First-principles data

KZnP (P63/mmc), Te substituting for P, 1 in 8; DFT (r2SCAN); energy of substitution: 0.74 eV
Cr3Si-type V3Ge, Si_V defect, 1 out of 24; DFT (PBEsol); energy of substitution: -0.15 eV
Zr2TiCu, slab model of the (110) surface, ~11 Å thick, outermost Cu replaced by Au; DFT (r2SCAN); computed bandgap: 0.00 eV
LaZrSi (P4/nmm), Hf substituting for Zr, 1 in 8; DFT (r2SCAN); D(E) averaged from about 0.4 eV below to about 0.4 eV above E_F: 1.073 states/eV per atom
Hf5ZrGa2O2 (Amm2); DFT (r2SCAN); crystal density: 11.74 g/cc; mean nearest-neighbor separation: 2.363 angstrom; unit-cell edge length a: 8.636 angstrom; unit-cell edge length b: 3.406 angstrom; c-axis length: 11.11 angstrom; mean separation ⟨d⟩ between zirconium and its 2 closest neighbors: 2.263 angstrom
CaYO2Cl (C2/m), (010)-oriented surface, thickness t = 7.9 Å; r²SCAN+D3(BJ)-ATM; computed lowest direct band-gap energy E_dir: 4.153 eV
RbKMg2H6 (P4/mmm), Ba_K defect, 1 out of 4; DFT (r2SCAN); unit-cell edge length a: 4.095 angstrom; c-axis length: 8.170 angstrom; ⟨d⟩ from the doped site to its 12 NNs: 2.792 angstrom; relative change in volume per atom: 3.413 %
Pd2Te3, slab model of the (10-10) surface, ~11 Å thick, outermost Te replaced by Se; hybrid DFT (HSE06); vacuum work function: 5.29 eV
M'-type lutetium tantalate, vanadium-for-tantalum substitution, 1 out of 4; PET-MAD-S 1.6 (machine-learned potential); energy of substitution: 2.30 eV
Ba4Ca2FeRuSe12 (C2/m); SOGGA (remark: doubtful: it includes the strain energy of another functional's geometry); formation enthalpy: -1.12 eV/atom
Bi3InS6 (Cm), I_S defect (site 3 of 6), 1 out of 18; PET-MAD-S 1.6+D3(BJ) (machine-learned potential); energy of substitution: 0.08 eV
A15 triniobium aluminide, Co_Nb defect, 1 out of 24; hybrid DFT (HSE06); D(E) averaged from about 0.4 eV below to about 0.4 eV above E_F: 0.829 states/eV per atom
CoPt2O6, (10-10) film, about 13 Å thick (on the ordered crystal's own axes); DFT (r2SCAN); D(E) averaged from about 0.2 eV below to about 0.2 eV above E_F: 0.451 states/eV per atom; spin polarization near the Fermi level: -57.44 %; largest local spin magnetic moment μ_spin: 2.887 Bohr magnetons
Ca5Ag4Zn, slab model of the (101) surface, thickness ≈ 7 Å, indexed as {510} in the underlying cubic cell, Cu substituted for the outermost Ag; DFT (r2SCAN); computed bandgap: 0.00 eV
MnSb2Te4 (manganese antimony telluride) (P-1), Cr_Mn defect (site 2 of 2), 1 out of 4; DFT (PBEsol) (remark: not the ground state); energy of substitution: 0.17 eV
Hf2WTiO8 (Cmm2), (100)-oriented surface, thickness t = 10.0 Å; hybrid DFT (HSE06); net magnetization: 0.17 Bohr magnetons per atom
W2MoS4Se2 (P-6m2), Cr_Mo defect, 1 out of 4; MACE-MPA-0+D3(BJ) (machine-learned potential); energy of substitution: 1.10 eV
Rb2RuI6 (Fm-3m); PBEsol+SOC; largest local spin magnetic moment μ_spin: 1.178 Bohr magnetons; largest magnitude of the atomic orbital moment μ_L: 0.284 Bohr magnetons
VPd3 (P6_3/mmc), (0001)-oriented surface, thickness t = 6.6 Å; HISS (remark: doubtful: the cells may be in different spin or electronic states, so their differences needn't come from the stated change); vacuum work function: 4.62 eV
InGa3TeSe3 (Cm), freestanding sheet, layer count 2; r²SCAN+D3(BJ); average electron effective mass: 0.16 m₀
SrCa3Mg (Pm-3m), Li_Mg defect, 1 out of 6; DFT (r2SCAN); energy of substitution: 0.24 eV
Sn3GeSi10 (Cm), neutral H_i defect, pure-element reservoirs, 42-atom supercell; r²SCAN+SOC (remark: doubtful: it includes the strain energy of another functional's geometry); formation enthalpy: 0.86 eV
YCu6Ga6 (C2/m); DFT (PBEsol); D(E) averaged from about 0.4 eV below to about 0.4 eV above E_F: 0.257 states/eV per atom
InGa2As3 (C2), (100) surface, 6.1 Å film; hybrid DFT (HSE06); ionization potential (IP): 5.28 eV
LaPdGeP (P4/nmm), (100)-oriented surface, thickness t = 12.5 Å; r²SCAN+SOC; D(E) averaged from about 0.2 eV below to about 0.2 eV above E_F: 0.469 states/eV per atom
W3MoC2 (P2/m), neutral V_W defect (site 1 of 3), supercell of 36 atoms; DFT (r2SCAN); D(E) averaged from about 0.4 eV below to about 0.4 eV above E_F: 0.474 states/eV per atom
Ag2AsSe3 (Imm2), (010)-oriented surface, thickness t = 12.0 Å; DFT (PBEsol); surface energy γ: 0.24 J m⁻²
Tl2VCl3F3 (Fmm2); DFT (r2SCAN); net magnetization: 0.11 Bohr magnetons per atom
LuHOSe (P21/m), (010) surface, 5.8 Å film; TASK; ionization potential (IP): 4.89 eV
MnFe2Co2 (Fmmm), (001) surface, 9.9 Å film; MACE-MPA-0 (machine-learned potential); surface energy γ: 1.93 J m⁻²
TaPtSi (Pnma); PET-OMAD-S (machine-learned potential); mean atomic volume: 14.9 Å³/atom
Ti2Cr2CN3 (R-3m); MACE-MPA-0 (machine-learned potential) (remark: without LO-TO splitting); ω_max(Γ): 641 cm-1